Simulation summary

15R-zinc monosulfide(11-20) surface, 3.8 Å film | DFT (LDA) (remark: doubtful: it includes the strain energy of another functional's geometry) | surface energy 0.5 J/m²
β-diplatinum silicide(10-10) surface, 11.2 Å film | DFT-r2SCAN (remark: doubtful: the cells may differ in a second way, such as a distortion that only some of them made, so their differences needn't come from the stated change) | surface energy 1.6 J/m²
SrAl2Si2 (P-3m1), (11-20) surface, 10.4 Å film | PBE+D3 (remark: doubtful: it includes the strain energy of another functional's geometry) | surface energy 1.0 J/m²
CoNiCdGe(110) surface (#99), 8.0 Å film | MACE-MPA-0 (machine-learned potential) | surface energy 1.0 J/m²
Nb2AlC MAX phase(11-20) surface, 6.2 Å film | MACE-MPA-0 (machine-learned potential) | surface energy 2.3 J/m²
MnP-type nickel monosilicide(001) surface, 14.1 Å film | DFT-PBE | surface energy 1.9 J/m²
Ta2WSi6 (C222), (001) surface, 19.6 Å film | DFT-PBE (remark: doubtful: it includes the strain energy of another functional's geometry) | surface energy 2.2 J/m²
TaFeP(010) surface (#62), 5.3 Å film | DFT (LDA) (remark: doubtful) | surface energy 3.4 J/m²
monoclinic caustic soda(010) surface, 6.8 Å film | SCAN (remark: doubtful: it includes the strain energy of another functional's geometry) | surface energy 0.5 J/m²
AgCuAl2 (Imm2), (100) surface, 8.7 Å film | DFT-PBE | surface energy 0.9 J/m²
rock-salt lithium chloride(001) surface, 12.7 Å film | DFT-PBE (remark: doubtful: it includes the strain energy of another functional's geometry) | surface energy 0.1 J/m²
Cs3BrI2(110) surface (#123), 12.5 Å film | DFT (LDA) (remark: doubtful: it includes the strain energy of another functional's geometry) | surface energy 0.2 J/m²
Zn2SSe(11-20) surface (#160), 7.8 Å film | PET-OMAD-S (machine-learned potential) | surface energy 0.4 J/m²
zinc-blende BP (F-43m), (110) surface, 6.4 Å film | rSCAN (remark: doubtful: it includes the strain energy of another functional's geometry) | surface energy 2.1 J/m²
orthorhombic ZnSiN2 (Pna21), (100) surface, 13.1 Å film | DFT (LDA) (remark: doubtful: it includes the strain energy of another functional's geometry) | surface energy 2.5 J/m²
ScAlN2(001) surface (#141), 8.4 Å film | WC (remark: doubtful: it includes the strain energy of another functional's geometry) | surface energy 1.5 J/m²